First-principles data

At the transition-state theory on HSE06-D3(BJ)//r2SCAN+rVV10 level, the reaction O-H* + MoO2Cl2 → O-MoO2Cl* + HCl at a full inhibitor layer of chlorotrimethylsilane (bound by SiMe3Cl + H* → SiC3H9* + HCl; 2.7 per nm²) on amorphous Al2O3 with 7.2 OH per nm² (1.11 nm² cell, gas at 10 Pa) (remark: not checked against measurements; one patch of a glass that a learned potential made; the slab has a lower form; with estimated vibrations) shows a log10(r_net / s⁻¹) per site at 250 °C, competing reactions neglected of -1.0, a log10(r_net / s⁻¹) per site at 400 °C, competing reactions neglected of -1.1 and a log10(r_net / s⁻¹) per site at 550 °C, competing reactions neglected of -1.1. At the transition-state theory on optB88-vdW//r2SCAN+rVV10 level, the reaction Hf(NMe2)4 → Hf(NMe2)3* + NMe2* (Hf(NMe2)4 = tetrakis(dimethylamido)hafnium) at a full inhibitor layer of chlorotrimethylsilane (bound by SiMe3Cl → SiC3H9* + Cl*; 2.0 per nm²) on pristine W(110) (1.48 nm² surface unit cell, gas-phase pressure of 10 Pa) (remark: not checked against measurements; a product has no bond to the surface, and might desorb; from a constrained structure, not a true saddle; the inhibitors move aside, over an unknown barrier; the product can fall back, so it assumes a further step that takes 1 s; with estimated vibrations) shows a log10(r_net / s⁻¹) per site at 150 °C, competing reactions neglected of -4.8, a log10(r_net / s⁻¹) per site at 250 °C, competing reactions neglected of -6.5 and a log10(r_net / s⁻¹) per site at 350 °C, competing reactions neglected of -8.6. At the transition-state theory on HSE06-D3(BJ)//r2SCAN+rVV10 level, the reaction Ru(dmpd)2 → Ru(dmpd)* + dmpd* (Ru(dmpd)2 = bis(2,4-dimethylpentadienyl)ruthenium) on amorphous HfO2 surface bearing 6.7 OH groups per nm² (1.19 nm² surface unit cell, gas-phase pressure of 10 Pa) (remark: r2SCAN+rVV10 missed its lab check on sticking probabilities; a lower path may exist; crowded by its periodic images; one patch of a glass that a learned potential made; other bonds change too; the product can fall back, so it assumes a further step that takes 1 s; the saddle may be that of another motion; with estimated vibrations) shows a log10(r_net / s⁻¹) per site at 150 °C, competing reactions neglected of -30.3, a log10(r_net / s⁻¹) per site at 250 °C, competing reactions neglected of -24.6, a log10(r_net / s⁻¹) per site at 350 °C, competing reactions neglected of -21.6 and a log10(r_net / s⁻¹) per site at 450 °C, competing reactions neglected of -20.6. According to transition-state theory on optB88-vdW//r2SCAN+rVV10, the reaction EtOH → OEt* + H* (by O-H scission; EtOH = ethanol) on amorphous TiO2 surface bearing 4.1 OH groups per nm² (1.46 nm² surface unit cell, gas-phase pressure of 10 Pa) (remark: r2SCAN+rVV10 missed its lab check on sticking probabilities; one patch of a glass that a learned potential made; the product can fall back, so it assumes a further step that takes 1 s; the saddle may be that of another motion; with estimated vibrations) has a log10(r_net / s⁻¹) per site at 150 °C, competing reactions neglected of -4.9, a log10(r_net / s⁻¹) per site at 250 °C, competing reactions neglected of -6.3, a log10(r_net / s⁻¹) per site at 350 °C, competing reactions neglected of -7.3 and a log10(r_net / s⁻¹) per site at 450 °C, competing reactions neglected of -8.0. According to transition-state theory on rev-vdW-DF2//r2SCAN+rVV10, the reaction EtOH → C2H5O* + H* (by C-H scission, with the H going to the surface's N; EtOH = ethanol) on bare TiN(100) (1.16 nm² cell, gas at 10 Pa) (remark: this method missed its lab check on sticking probabilities; the product can fall back, so it assumes a further step that takes 1 s; with estimated vibrations) has a log10(r_net / s⁻¹) per site at 150 °C, competing reactions neglected of -16.9, a log10(r_net / s⁻¹) per site at 250 °C, competing reactions neglected of -16.1, a log10(r_net / s⁻¹) per site at 350 °C, competing reactions neglected of -15.5 and a log10(r_net / s⁻¹) per site at 450 °C, competing reactions neglected of -15.0. At the transition-state theory on r2SCAN+rVV10 level, the reaction O-H* + MoCl5 → O-MoCl4* + HCl at a full inhibitor layer of dichlorodimethylsilane (bound by SiMe2Cl2 + H* → SiC2H6Cl* + HCl; 2.8 per nm²), less one molecule per cell, on amorphous SiO2 surface bearing 4.1 OH groups per nm² (1.45 nm² surface unit cell, gas-phase pressure of 10 Pa) (remark: not checked against measurements; one patch of a glass that a learned potential made; the slab has a lower form; with estimated vibrations) shows a log10(r_net / s⁻¹) per site at 250 °C, competing reactions neglected of -3.2, a log10(r_net / s⁻¹) per site at 400 °C, competing reactions neglected of -2.8 and a log10(r_net / s⁻¹) per site at 550 °C, competing reactions neglected of -2.4. At the transition-state theory on r2SCAN+rVV10 level, the reaction Hf(NO3)4 → Hf(NO3)3* + NO3* on OH-terminated a-MoO3 (4.1 OH/nm²) as a model for molybdenum native oxide (1.46 nm² surface unit cell, gas-phase pressure of 10 Pa) (remark: this method missed its lab check on sticking probabilities; a higher saddle may lie on the way; an unconfirmed saddle; an upper limit; one patch of a glass that a learned potential made; other bonds change too; the product can fall back, so it assumes a further step that takes 1 s; with estimated vibrations) shows a log10(r_net / s⁻¹) per site at 150 °C, competing reactions neglected of -15.3, a log10(r_net / s⁻¹) per site at 250 °C, competing reactions neglected of -15.2, a log10(r_net / s⁻¹) per site at 350 °C, competing reactions neglected of -15.1 and a log10(r_net / s⁻¹) per site at 450 °C, competing reactions neglected of -15.1. At the transition-state theory on rev-vdW-DF2//r2SCAN+rVV10 level, the reaction Ru(dmbd)(CO)3 → Ru(dmbd)(CO)2* + CO* (Ru(dmbd)(CO)3 = tricarbonyl(2,3-dimethylbutadiene)ruthenium) at a full inhibitor layer of butanethiol (bound by BuSH → C4H9S* + ½ H2; 6.1 per nm²) on bare Cu(111) (1.48 nm² cell, gas at 10 Pa) (remark: not checked against measurements; a surface atom is drawn up, over an unknown barrier; from a constrained structure, not a true saddle; the final products' energy is unknown; with estimated vibrations) shows a log10(r_net / s⁻¹) per site at 150 °C, competing reactions neglected of -56.5, a log10(r_net / s⁻¹) per site at 250 °C, competing reactions neglected of -46.4 and a log10(r_net / s⁻¹) per site at 350 °C, competing reactions neglected of -39.5. According to transition-state theory on HSE06-D3(BJ)//r2SCAN+rVV10, the reaction [C4H9S]* + HfCl4 → Cl* + [C4H9S]HfCl3 at a full inhibitor layer of butanethiol (bound by BuSH + OH* → C4H9S* + H2O; 5.6 per nm²) on Cu2O(100) with a bridging OH density of 5.6 nm⁻², as a model of the native oxide on Cu (1.43 nm² surface unit cell, gas-phase pressure of 10 Pa) (remark: not checked against measurements; from a constrained structure, not a true saddle; the final products' energy is unknown; with estimated vibrations) has a log10(r_net / s⁻¹) per site at 150 °C, competing reactions neglected of -39.9, a log10(r_net / s⁻¹) per site at 250 °C, competing reactions neglected of -32.3 and a log10(r_net / s⁻¹) per site at 350 °C, competing reactions neglected of -27.1. According to transition-state theory on optB88-vdW//r2SCAN+rVV10, the reaction Hf(OtBu)4 → Hf(OtBu)3* + OtBu* (Hf(OtBu)4 = tetrakis(tert-butoxo)hafnium) at a full inhibitor layer of pyridine (bound by pyridine → pyridine*; 2.5 per nm²), less one molecule per cell, on bare Ru(0001) (1.57 nm² cell, gas at 10 Pa) (remark: not checked against measurements; from a constrained structure, not a true saddle; the product can fall back, so it assumes a further step that takes 1 s; with estimated vibrations) has a log10(r_net / s⁻¹) per site at 150 °C, competing reactions neglected of -4.0, a log10(r_net / s⁻¹) per site at 250 °C, competing reactions neglected of -6.6 and a log10(r_net / s⁻¹) per site at 350 °C, competing reactions neglected of -8.3. According to transition-state theory on rev-vdW-DF2//r2SCAN+rVV10, the reaction O-H* + MoO2Cl2 → O-MoOCl2(OH)* at a full inhibitor layer of butylphosphonic acid (bound by BuPO3H2 + OH* → PC4H10O3* + H2O; 4.7 per nm²), less one molecule per cell, on amorphous Ta2O5 surface bearing 4.7 OH groups per nm² (1.27 nm² surface unit cell, gas-phase pressure of 10 Pa) (remark: not checked against measurements; a surface atom is drawn up, over an unknown barrier; an unconfirmed saddle; one patch of a glass that a learned potential made; the product can fall back, so it assumes a further step that takes 1 s; the reference layer relaxed to a lower form; the slab has a lower form; with estimated vibrations) has a log10(r_net / s⁻¹) per site at 250 °C, competing reactions neglected of -15.4, a log10(r_net / s⁻¹) per site at 400 °C, competing reactions neglected of -15.1 and a log10(r_net / s⁻¹) per site at 550 °C, competing reactions neglected of -14.8. At the transition-state theory on rev-vdW-DF2//r2SCAN+rVV10 level, the reaction BCl3 → BCl2* + Cl* on Si0.5Ge0.5(100)-p(2×2) (bare surface, buckled dimers) (1.22 nm² surface unit cell, gas-phase pressure of 10 Pa) (remark: this method missed its lab check on sticking probabilities; no saddle was found; one random arrangement of the alloy; the product can fall back, so it assumes a further step that takes 1 s) shows a log10(r_net / s⁻¹) per site at 150 °C, competing reactions neglected of 4.4, a log10(r_net / s⁻¹) per site at 250 °C, competing reactions neglected of 2.9, a log10(r_net / s⁻¹) per site at 350 °C, competing reactions neglected of 0.6 and a log10(r_net / s⁻¹) per site at 450 °C, competing reactions neglected of -1.1. According to transition-state theory on optB88-vdW//r2SCAN+rVV10, the reaction [C4H9O3P]H* + MoOCl4 → [C4H9O3P]MoOCl3* + HCl at a full inhibitor layer of butylphosphonic acid (bound by BuPO3H2 → PC4H10O3* + ½ H2; 5.9 per nm²), less one molecule per cell, on bare Mo(110) (1.54 nm² cell, gas at 10 Pa) (remark: not checked against measurements; each molecule is taken to wait as the bound ion; from a constrained structure, not a true saddle; its electronic state is in doubt; the adsorbed precursor is ionized, so this holds only at about one per cell; the final products' energy is unknown; the reference layer relaxed to a lower form; with estimated vibrations) has a log10(r_net / s⁻¹) per site at 250 °C, competing reactions neglected of -20.8, a log10(r_net / s⁻¹) per site at 400 °C, competing reactions neglected of -13.5 and a log10(r_net / s⁻¹) per site at 550 °C, competing reactions neglected of -8.8. At the transition-state theory on optB88-vdW//r2SCAN+rVV10 level, the reaction N-H* + MoCl5 → N-MoCl4* + HCl at a full inhibitor layer of 2,2,6,6-tetramethyl-3,5-heptanedione (enol) (bound by Hthd + NH2* → C11H19O2* + NH3; 1.7 per nm²) on amorphous Si3N4 with 4.3 NH2 and 4.3 NH per nm² (1.16 nm² cell, gas at 10 Pa) (remark: not checked against measurements; a higher saddle may lie on the way; from a constrained structure, not a true saddle; its edge-sharing tetrahedra may be unusually reactive; its electronic state is in doubt; one patch of a glass that a learned potential made; the by-product is still bonded; the slab has a lower form; with estimated vibrations) shows a log10(r_net / s⁻¹) per site at 250 °C, competing reactions neglected of -12.0, a log10(r_net / s⁻¹) per site at 400 °C, competing reactions neglected of -9.8 and a log10(r_net / s⁻¹) per site at 550 °C, competing reactions neglected of -8.3. At the transition-state theory on rev-vdW-DF2//r2SCAN+rVV10 level, the reaction O-H* + Ru(dmbd)(CO)3 → O-Ru(CO)3(dmbd·H)* (Ru(dmbd)(CO)3 = tricarbonyl(2,3-dimethylbutadiene)ruthenium) on native oxide of Co metal (wurtzite CoO(0001) model, 5.7 bridging OH groups per nm²) (1.40 nm² surface unit cell, gas-phase pressure of 10 Pa) (remark: this method missed its lab check on sticking probabilities; a lower path may exist; the product can fall back, so it assumes a further step that takes 1 s; this method nearly closes the oxide's gap; with estimated vibrations) shows a log10(r_net / s⁻¹) per site at 150 °C, competing reactions neglected of -15.3, a log10(r_net / s⁻¹) per site at 250 °C, competing reactions neglected of -12.8, a log10(r_net / s⁻¹) per site at 350 °C, competing reactions neglected of -11.7 and a log10(r_net / s⁻¹) per site at 450 °C, competing reactions neglected of -12.0. At the transition-state theory on rev-vdW-DF2//r2SCAN+rVV10 level, the reaction Hacac → acac* + H* (by O-H scission; Hacac = acetylacetone (enol)) on bare Co(0001) (0.84 nm² cell, gas at 10 Pa) (remark: this method missed its lab check on sticking probabilities; assumes that the H is carried off; with estimated vibrations) shows a log10(r_net / s⁻¹) per site at 150 °C, competing reactions neglected of 4.0, a log10(r_net / s⁻¹) per site at 250 °C, competing reactions neglected of 3.1, a log10(r_net / s⁻¹) per site at 350 °C, competing reactions neglected of 2.4 and a log10(r_net / s⁻¹) per site at 450 °C, competing reactions neglected of 1.9.